Calculated properties

compound; case; method; remark; result
bare copper(111); "reaction C11H19O2* + H2O → Hthd + OH* at a full inhibitor layer of 2,2,6,6-tetramethyl-3,5-heptanedione (enol) (bound by Hthd → C11H19O2* + ½ H2; 1.3 per nm²), 1.48 nm² cell"; r2SCAN+rVV10; this method missed its lab check on layers' densities and losses; "transition-state energy (relative to the separated reactants) -0.28 eV; reaction energy (from the separated reactants to the adsorbed products) -0.29 eV; reaction energy (from the separated reactants to the separated products) 0.67 eV; desorption energy of the gaseous product 0.96 eV"
bare tungsten(110); "reaction [C6H5N]H* + Hf(MeCp)2Me(OMe) → [C6H5N]Hf(MeCp)2(OMe)* + CH4 (Hf(MeCp)2Me(OMe) = methoxo(methyl)bis(methylcyclopentadienyl)hafnium) at a full inhibitor layer of aniline (bound by aniline → C6H6N* + ½ H2; 2.0 per nm²), 1.48 nm² cell"; optB88-vdW//r2SCAN+rVV10; "not checked against measurements; a spectator ligand has slipped on or left its metal"; "transition-state energy (relative to the separated reactants) 0.22 eV; activation barrier (from the adsorbed state) 1.41 eV"
bare ruthenium(0001); reaction HfCpCl3 → Hf(C5H5)Cl2* + Cl* (HfCpCl3 = trichloro(cyclopentadienyl)hafnium), 1.01 nm² cell; RPBE//r2SCAN+rVV10; r2SCAN+rVV10 missed its lab check on barriers; transition-state energy (relative to the separated reactants) -0.08 eV
a-Al₂O₃ with an OH site density of 7.2 sites/nm²; "reaction Mo(CO)6 → Mo(CO)5* + CO at a full inhibitor layer of acetylacetone (enol) (bound by Hacac + OH* → C5H7O2* + H2O; 3.6 per nm²), 1.11 nm² cell"; HSE06-D3(BJ)//r2SCAN+rVV10; "not checked against measurements; a surface atom is drawn up, over an unknown barrier; an unconfirmed saddle; one patch of a glass that a learned potential made; the slab has a lower form"; "transition-state energy (relative to the separated reactants) 1.58 eV; activation barrier (from the adsorbed state) 2.08 eV"
amorphous hydrogenated silicon carbonitride (a-SiCN:H) containing 39 at.% hydrogen (Si₃₆N₂₂C₂₈H₅₄ model); reaction Si-H + H2S → Si-SH + H2 of one molecule with one Si-H bond, at one 1.49 Å bond picked as typical, with the attacked Si bonded to H at 1.49, N at 1.74, N at 1.75 and C at 1.88 Å, and the leaving H to 1 Si; PBE0-D3(BJ) on r2SCAN+rVV10 geometries; "barely checked against measurements; the glass is a bond-switching model; probably about 0.2 eV too low, to judge by coupled cluster on molecules"; "transition-state energy (relative to the free gas and the empty glass) 1.90 eV; activation barrier (from the molecule's lowest state beside the bond) 2.22 eV"
organosilicate glass (SiCOH) with two methyl groups to three Si (modelled as Si27C18O45H54); reaction Si-O + NH3 → Si-NH2 + H-O of one molecule with one Si-O bond, lowest found in a search over such bonds; r2SCAN+rVV10; "barely checked against measurements; the glass is a bond-switching model; probably about 0.2 eV too low, to judge by coupled cluster on molecules"; transition-state energy (relative to the free gas and the empty glass) 0.93 eV
a-Si₃N₄ with 4.3 NH₂/nm² and 4.3 NH/nm²; "reaction [CH3O3S]* + MoO2Cl2 → Cl* + [CH3O3S]MoO2Cl at a full inhibitor layer of methanesulfonic acid (bound by MeSO3H + NH2* → CH3SO3* + NH3; 3.4 per nm²), 1.16 nm² cell"; r2SCAN+rVV10; "not checked against measurements; from a constrained structure, not a true saddle; its edge-sharing tetrahedra may be unusually reactive; one patch of a glass that a learned potential made; the slab has a lower form"; "transition-state energy (relative to the separated reactants) 1.63 eV; activation barrier (from the adsorbed state) 2.43 eV"
borosilicate glass with four B to 15 Si (modelled as Si30B8O72); reaction B-O + HF → B-F + H-O of one molecule with one B-O bond, lowest found in a search over such bonds; r2SCAN on r2SCAN+rVV10 geometries; "barely checked against measurements; the glass is a bond-switching model; probably about 0.2 eV too low, to judge by coupled cluster on molecules"; transition-state energy (relative to the free gas and the empty glass) 0.43 eV
a-SiO₂ with an OH site density of 4.1 sites/nm²; "reaction O-H* + HfCl4 → O-HfCl3* + HCl at a full inhibitor layer of pivalic acid (bound by tBuCOOH + OH* → C5H9O2* + H2O; 2.8 per nm²), 1.45 nm² cell"; ωB97M-V//r2SCAN+rVV10; "not checked against measurements; one patch of a glass that a learned potential made; the slab has a lower form"; "transition-state energy (relative to the separated reactants) -0.60 eV; activation barrier (from the adsorbed state) 0.74 eV; shift of the transition-state energy by the inhibitor (inhibited less uninhibited surface, each at its best site) 0.11 eV; reaction energy (from the separated reactants to the adsorbed products) -0.82 eV; reaction energy (from the separated reactants to the separated products) -0.91 eV"
adsorbate-free TiN(100); reaction RuCp2 → Ru(C5H5)* + C5H5* (dissociative adsorption), 1.16 nm² cell; RPBE//r2SCAN+rVV10; "r2SCAN+rVV10 missed its lab check on barriers; a barrierless path may exist; a higher saddle may lie on the way; the saddle covers only a later part of the step"; "transition-state energy (relative to the separated reactants) 2.36 eV; reverse barrier 0.27 eV"
bare cobalt(0001); "reaction [C6H5N]H* + Ru(EtCp)2 → [C6H5N]Ru(EtCp)* + EtCpH (Ru(EtCp)2 = bis(ethylcyclopentadienyl)ruthenium) at a full inhibitor layer of aniline (bound by aniline → C6H6N* + ½ H2; 2.0 per nm²), 1.47 nm² cell"; r2SCAN+rVV10; not checked against measurements; "transition-state energy (relative to the separated reactants) 1.79 eV; activation barrier (from the adsorbed state) 2.66 eV; reaction energy (from the separated reactants to the adsorbed products) 1.77 eV; reaction energy (from the separated reactants to the separated products) 0.43 eV"
a-HfO₂ with an OH site density of 6.7 sites/nm²; "reaction HfCl4 → HfCl3* + Cl* at a full inhibitor layer of iodoethane (bound by EtI → C2H5* + I*; 1.7 per nm²), less one molecule per cell,, 1.19 nm² cell"; r2SCAN+rVV10; "not checked against measurements; one patch of a glass that a learned potential made"; "transition-state energy (relative to the separated reactants) -1.26 eV; activation barrier (from the adsorbed state) 1.24 eV; shift of the transition-state energy by the inhibitor (inhibited less uninhibited surface, each at its best site) 1.02 eV; reaction energy (from the separated reactants to the adsorbed products) -1.37 eV"
hydroxylated monoclinic ZrO2(-111), with 4.5 bridging OH per nm²; "reaction O-H* + MoCl5 → O-MoCl4* + HCl at a full inhibitor layer of (dimethylamino)trimethylsilane (bound by SiMe3(NMe2) + H* → SiC3H9* + C2H7N; 3.0 per nm²), 1.33 nm² cell"; HSE06-D3(BJ)//r2SCAN+rVV10; "not checked against measurements; from a constrained structure, not a true saddle"; "transition-state energy (relative to the separated reactants) 1.63 eV; activation barrier (from the adsorbed state) 2.18 eV; shift of the transition-state energy by the inhibitor (inhibited less uninhibited surface, each at its best site) 4.07 eV"
a-TiO₂ with an OH site density of 4.1 sites/nm²; "reaction O-[C5H13O2Si]* + Hf(NMe2)4 → O-Hf(NMe2)3* + [C5H13O2Si]NMe2* (Hf(NMe2)4 = tetrakis(dimethylamido)hafnium) at a full inhibitor layer of trimethoxy(propyl)silane (bound by Si(nPr)(OMe)3 + H* → SiC5H13O2* + CH4O; 2.0 per nm²), less one molecule per cell,, 1.46 nm² cell"; r2SCAN+rVV10; "not checked against measurements; an unconfirmed saddle; one patch of a glass that a learned potential made"; "transition-state energy (relative to the separated reactants) 0.40 eV; activation barrier (from the adsorbed state) 1.32 eV"
amorphous Si₂₈B₂₄N₅₄C₈H₁₀ cell representing SiBCN with 8 at.% H; reaction B-C + NH3 → B-NH2 + H-C of one molecule with one B-C bond, at one 1.62 Å bond picked as typical, with the attacked B bonded to 2 N and 1 C, and the leaving C to 3 B and 1 Si at angles of 104°, 113° and 133° to the bond; r2SCAN on r2SCAN+rVV10 geometries; "barely checked against measurements; the glass is a bond-switching model; this glass's gap and easiest reactions may be those of defects; probably about 0.2 eV too low, to judge by coupled cluster on molecules"; transition-state energy (relative to the free gas and the empty glass) 2.32 eV
phosphosilicate glass (PSG) with P:Si = 1:8 (Si₃₂P₄O₇₄ model); reaction Si-O + H2 → Si-H + H-O of one molecule with one Si-O bond, at one 1.63 Å bond picked for a low product, with the attacked Si bonded to 4 O, and the leaving O to 2 Si at an angle of 156° to the bond; PBE0-D3(BJ) on r2SCAN+rVV10 geometries; "barely checked against measurements; the glass is a bond-switching model; probably about 0.2 eV too low, to judge by coupled cluster on molecules"; "transition-state energy (relative to the free gas and the empty glass) 2.47 eV; activation barrier (from the molecule's lowest state beside the bond) 2.27 eV"
a-Ta₂O₅ with an OH site density of 4.7 sites/nm²; "reaction O-H* + Hf(NMe2)4 → O-Hf(NMe2)3* + HNMe2 (Hf(NMe2)4 = tetrakis(dimethylamido)hafnium) at a full inhibitor layer of acetylacetone (enol) (bound by Hacac + OH* → C5H7O2* + H2O; 3.1 per nm²), less one molecule per cell,, 1.27 nm² cell"; HSE06-D3(BJ)//r2SCAN+rVV10; "not checked against measurements; one patch of a glass that a learned potential made; other bonds change too; the slab has a lower form"; "transition-state energy (relative to the separated reactants) -2.17 eV; reaction energy (from the separated reactants to the adsorbed products) -2.68 eV; reaction energy (from the separated reactants to the separated products) -1.98 eV"
model of the native oxide film on cobalt, wurtzite CoO(0001) with bridging OH at a surface density of 5.7 nm⁻²; "reaction C5H7O2* + H2O → Hacac + OH* at a full inhibitor layer of acetylacetone (enol) (bound by Hacac + OH* → C5H7O2* + H2O; 2.8 per nm²), 1.40 nm² cell"; HSE06-D3(BJ)//r2SCAN+rVV10; "r2SCAN+rVV10 missed its lab check on layers' densities and losses; a higher saddle may lie on the way; a lower path may exist; the saddle may be that of another motion"; transition-state energy (relative to the separated reactants) 0.69 eV
BPSG with an atomic ratio B:P:Si = 3:2:14 (modeled as Si₂₈B₆P₄O₇₅); reaction Si-O + H2 → Si-H + H-O of one molecule with one Si-O bond, at one 1.62 Å bond picked for a low product, with the attacked Si bonded to 4 O, and the leaving O to 1 B and 1 Si at an angle of 121° to the bond; r2SCAN on r2SCAN+rVV10 geometries; "barely checked against measurements; the glass is a bond-switching model; other bonds change too; probably about 0.2 eV too low, to judge by coupled cluster on molecules; includes a lasting rearrangement of the glass"; transition-state energy (relative to the free gas and the empty glass) 2.41 eV
bare Mo(110); "reaction C6H17N2Si* + H2 → SiMe2(NMe2)2 + H* at a full inhibitor layer of bis(dimethylamino)dimethylsilane (bound by SiMe2(NMe2)2 → SiC6H17N2* + ½ H2; 2.0 per nm²), 1.54 nm² cell"; rev-vdW-DF2//r2SCAN+rVV10; "r2SCAN+rVV10 missed its lab check on layers' densities and losses; a barrierless path may exist; a higher saddle may lie on the way"; "transition-state energy (relative to the separated reactants) -0.06 eV; largest barrier from a minimum on the path itself 1.05 eV"
amorphous Si₅₂N₅₆H₁₆ (a model of Si-rich SiN:H at 13 at.% H concentration); reaction Si-Si + HF → Si-F + H-Si of one molecule with one Si-Si bond, at one 2.44 Å bond picked for a low product, with the attacked Si bonded to 3 N and 1 Si, and the leaving Si to 3 N and 1 Si at angles of 90°, 114° and 119° to the bond; r2SCAN on r2SCAN+rVV10 geometries; "barely checked against measurements; the glass is a bond-switching model; probably about 0.2 eV too low, to judge by coupled cluster on molecules; the highest of 2 saddles; a higher saddle may lie on the way"; "transition-state energy (relative to the free gas and the empty glass) 1.48 eV; activation barrier (from the molecule's lowest state beside the bond) 0.51 eV"
amorphous Si2N2O; reaction Si-O + NH3 → Si-NH2 + H-O of one molecule with one Si-O bond, at one 1.64 Å bond picked as typical, with the attacked Si bonded to 1 O and 3 N, and the leaving O to 2 Si at an angle of 114° to the bond; r2SCAN on r2SCAN+rVV10 geometries; "barely checked against measurements; a learned potential made the glass; probably about 0.2 eV too low, to judge by coupled cluster on molecules; the attacked bond doesn't fully break"; transition-state energy (relative to the free gas and the empty glass) 3.17 eV
amorphous Si₃₆F₈O₆₈ representing fluorosilicate glass (SiOF) with 7 at.% F; reaction Si-O + H2 → Si-H + H-O of one molecule with one Si-O bond, at one 1.62 Å bond picked for a low transition state, with the attacked Si bonded to 1 F and 3 O, and the leaving O to 2 Si at an angle of 135° to the bond; r2SCAN+rVV10; "barely checked against measurements; the glass is a bond-switching model; probably about 0.2 eV too low, to judge by coupled cluster on molecules"; "transition-state energy (relative to the free gas and the empty glass) 2.31 eV; activation barrier (from the molecule's lowest state beside the bond) 2.41 eV"